Calculated properties

Compound	System	Functional	Remark	Result
Si(001)-(2×1) with all other surface sites capped by Cl	reaction AsH3(g) → AsH2* + H* (dissociative adsorption) at the two atoms of one dimer (bare Si and bare Si), 2.36 nm² cell	transition-state theory on RPBE//r2SCAN+rVV10	r2SCAN+rVV10 missed its lab check on barriers	log k (base 10, s⁻¹) referenced to the adsorbed state, T = 1000 °C 11.0
H/Si(110) surface, H-covered everywhere but the reaction site	reaction SiH2CH3* → SiH* + CH4(g) (elimination from an adsorbed fragment; the group's CH3 leaves with one of its own H atoms) at two bonded surface atoms (Ge-SiH2CH3 and Ge-H), 1.25 nm² cell	transition-state theory on rev-vdW-DF2//r2SCAN+rVV10	not checked against measurements	log10[k(400 °C)/s⁻¹], starting from the first state of the path -5.5; log10[k(600 °C)/s⁻¹], starting from the first state of the path -1.1; log10[k(800 °C)/s⁻¹], starting from the first state of the path 1.6; log10[k(1000 °C)/s⁻¹], starting from the first state of the path 3.5
α-cristobalite SiO₂(101) with 4.9 Q3 silanols (single Si-OH) per nm²	reaction O-Hf(OMe)3* + H2S → O-Hf(OMe)2(SH)* + MeOH (co-reactant's ligand exchange; following O-H* + Hf(OMe)4 → O-Hf(OMe)3* + MeOH; the grafted Hf is bonded to one O and one OH of the surface), 1.63 nm² cell	transition-state theory on r2SCAN+rVV10	this method missed its lab check on barriers; the products lie above the transition state	log k (base 10, s⁻¹) referenced to the adsorbed state, T = 400 °C 10.4
Ge(100)-(2×1), with one SH and one H on each dimer, and every SH on the same side of the row	etch step (*Ge)2(*GeH)Ge(SH) + HF(g) + HF(g) → (*Ge)2(*GeH)GeF + HF(g) + H2S(g) (HF replacing SH, with a second HF as the proton's relay), at a site where one Ge atom starts bonded to S at 2.26, Ge at 2.45, Ge at 2.46, Ge at 2.50 Å, 1.28 nm² cell	transition-state theory on ωB97M-V//r2SCAN+rVV10 with a CCSD(T) cluster correction	r2SCAN+rVV10 missed its lab check on barriers; the products lie above the transition state	common logarithm of the elementary-step rate constant in s⁻¹ at 25 °C, referenced to the adsorbed state -5.3; common logarithm of the elementary-step rate constant in s⁻¹ at 250 °C, referenced to the adsorbed state 2.1; common logarithm of the elementary-step rate constant in s⁻¹ at 600 °C, referenced to the adsorbed state 6.0
β-Si₃N₄(0001) with mixed NH₂ (6.0 per nm²) and NH (6.0 per nm²) termination	reaction N-SiCl3* + NH3 → N-SiCl2(NH2)* + HCl (co-reactant's ligand exchange; following N-H* + SiCl4 → N-SiCl3* + HCl; the grafted Si is bonded to one NH of the surface), 1.50 nm² cell	transition-state theory on ωB97M-V//r2SCAN+rVV10	r2SCAN+rVV10 missed its lab check on barriers; the products lie above the transition state	log k (base 10, s⁻¹) referenced to the adsorbed state, T = 300 °C 8.5
a-InGaZnO₄ with 6.9 OH/nm²	reaction O-H* + Si(OEt)4 → O-Si(OEt)3* + EtOH (first ligand exchange), 1.16 nm² cell	transition-state theory on r2SCAN+rVV10	this method missed its lab check on barriers; a more strongly bound state lies off this path; one patch of a glass that a learned potential made	log k (base 10, s⁻¹) referenced to the adsorbed state, T = 100 °C 4.1; log k (base 10, s⁻¹) referenced to the adsorbed state, T = 200 °C 5.8; log k (base 10, s⁻¹) referenced to the adsorbed state, T = 300 °C 6.9; log k (base 10, s⁻¹) referenced to the adsorbed state, T = 400 °C 7.6